First-principles data

With LDA, we obtain for rocksalt MgO with 1 Al_Mg and 1 N_O per 16 f.u. (lowest arrangement found, stress-free, space group I4mm, pseudocubic axes a ≤ b ≤ c) (remark: not checked against measurements; includes local shifts around the defects) a site-averaged Mg polar displacement δ_a of 0.008 Å, an average polar displacement of Mg along b of 0.000 Å, a mean polar off-centring of magnesium along the c axis of 0.000 Å and an ionic polarisation (point-charge model, formal valences) of 0.6 μC/cm2.

Calculations on rocksalt MgO with 4 B_Mg and 2 V_Mg per 16 f.u. (lowest arrangement found, stress-free, space group Cm, pseudocubic axes a ≤ b ≤ c) with PBEsol (remark: not checked against measurements; the rock-salt cell is partly reconstructed; includes local shifts around the defects) yield a site-averaged Mg polar displacement δ_a of 0.084 Å, an average polar displacement of Mg along b of 0.127 Å, a mean polar off-centring of magnesium along the c axis of 0.217 Å and an ionic polarisation (point-charge model, formal valences) of 64.6 μC/cm2.